Computed values

According to HSE06 on r²SCAN geometries, an O atom (bonded to 2 Ga and 1 Zn; 3.70 Å from the defect) at an O vacancy holding two H (charge 0; as two H on metals; the missing O was bonded to 2 Ga and 1 Zn; nearest metals Ga at 1.7 Å, Ga at 2.0 Å, Zn at 2.4 Å, Zn at 3.0 Å and Zn at 3.3 Å) in amorphous Ga-Zn mixed oxide with a molar Ga-to-Zn ratio of 1:1 (remark: such values missed their lab check; a learned potential made the glass) has a nuclear quadrupole coupling constant C_Q of ¹⁷O of 4.97 MHz.

According to DFT (r2SCAN), an O atom (bonded to 2 Ga and 1 Zn; 2.70 Å from the defect) at an O vacancy with one H 4.1 Å away (charge -1; as H on metal; the missing O was bonded to 2 Ga and 1 Zn; the metals nearest to the vacant site are Zn at 1.3 Å, Ga at 1.4 Å, Ga at 2.5 Å, Ga at 3.3 Å and Ga at 3.7 Å) in amorphous Ga-Zn mixed oxide with a molar Ga-to-Zn ratio of 2:1 (remark: such values missed their lab check; a learned potential made the glass; metals trap two of the electrons; includes a lasting rearrangement of the glass) has a nuclear quadrupole coupling constant C_Q of ¹⁷O of 4.85 MHz and a η_Q of 0.61.